- ditungsten carbide (W2C) [P-31m, no. 162], scandium diffusion by exchange with a vacancy, on the W sublattice, in a pair with one W vacancy: DFT-r2SCAN Bader charge on Sc in the most stable configuration 1.55 e, magnetic moment of Sc in the lowest-energy state 0 μ_B, relaxation volume in the lowest-energy state -0.6 Å3, shortest Sc-C distance in the lowest-energy state 2.17 Å
- α-cristobalite SiO2(101) with 4.9 NH2 per nm², surface N atom (bonded to H, and to C of the adsorbate; 2.0 Å above the adsorbate-free surface's top heavy atom) beside reacted CO (turned into CH2NO (with NH2 from the slab, on Si)), coverage 0.61 per nm²: r2SCAN+rVV10 (remark: one of several forms of this termination; the surface is metastable, as it has a lower form; other products may be lower) nitrogen–hydrogen bond length 1.02 Å, surface–adsorbate N–C bond length 1.26 Å
- aminated monoclinic HfO2(001), with 3.8 bridging NH2 and 3.8 bridging OH per nm², then modified (added HCl: 1.9 per nm²), recoil ejection of HfCl from the surface, kick along the outward normal to the entire HfCl group with the ligands it shares with neighbours, 6 Hf–O and 1 Cl–Hf surface bonds, Hf 3.18 Å beneath the top atom, cell area 1.06 nm², 0 K: DFT-r2SCAN (remark: not checked against measurements) unrelaxed removal energy of neutral HfCl (all atoms fixed) 22.28 eV
- water-solvated [Hf(C6H10NO4)(OH)(H2O)2] complex, distorted capped trigonal prismatic, singlet, ligand bound by 2 alcohol O, 1 amine N and 1 carboxyl O; ligand, in any protonation state: bicinate: ωB97M-V/SMD//B3LYP-D4 with no outer waters Hf IAO atomic charge 1.67 e, intrinsic atomic orbital charge on the bicinate ligand -1.50 e, average IAO charge per water ligand 0.18 e, IAO partial charge of the OH ligand -0.53 e, IAO charge on the most positive H 0.436 e
- amorphous oxide of Ga and Zn in the atomic ratio 1:5, O atom (bonded to 1 Ga and 3 Zn; 2.80 Å from the defect) at an O vacancy holding one H (charge -1; as H on metal; the missing O was bonded to 2 Ga and 1 Zn; nearest metals Ga at 1.6 Å, Zn at 2.0 Å, Ga at 2.9 Å, Zn at 3.0 Å and Zn at 3.3 Å): HSE06 on r2SCAN geometries (remark: such values missed their lab check; a learned potential made the glass; metals trap two of the electrons, and in HSE06 such forms are almost never as stable as charge +1; the sign means little, as η is near 1) C_Q (e²qQ/h) of ¹⁷O -2.54 MHz
- Si dangling bond back-bonded to three C atoms near the SiO2/4H-SiC(1-100) interface, 0.2 Å into the 4H-SiC from interface 1, total charge 0, reaction: Si• + HF → Si-F + H: DFT-HSE06 (remark: one path at one site in one model; the released atom ends up bonded, not free; not checked against measurements) IS energy referenced to the separated reactants, neutral dangling bond and gas-phase HF -0.28 eV
- hydroxylated anatase TiO2(001) with 4.7×10¹⁴ cm⁻² terminal OH groups, reaction O-Ti(NMe2)3* → O-Ti(NMe2)(NMeCH2)* + HNMe2 (hydrogen transfer between ligands; following O-H* + Ti(NMe2)4 → O-Ti(NMe2)3* + HNMe2; the grafted Ti is bonded to one O of the surface), cell cross-section 1.28 nm² parallel to the surface: r2SCAN+rVV10 (remark: not checked against measurements; the starting surface has a lower form) energy of reaction to the separated products 2.51 eV, best-site reaction energy, products separated 1.67 eV, ΔE_rxn (adsorbed products, before desorption) 1.01 eV, product desorption energy 1.50 eV
- (110)-oriented silicon in which every top surface atom carries one H atom, etch step (*Si)(*SiH)2Si• + PF5(g) → (*Si)(*SiH)2SiF + PF4(g) (the dangling bond taking F from PF5), computational cell spanning 1.25 nm² in the surface plane: rev-vdW-DF2//r2SCAN+rVV10 (remark: r2SCAN+rVV10 missed its lab check on barriers; semilocal DFT tends to lower or remove radicals' barriers) ΔE‡ relative to the adsorbed reactants 0.36 eV, relative TS energy (separated reactants = 0) 0.14 eV, backward barrier from the surface-bound products 0.78 eV, overall activation energy (maximum energy rise from any state to any later state, desorption included) 0.36 eV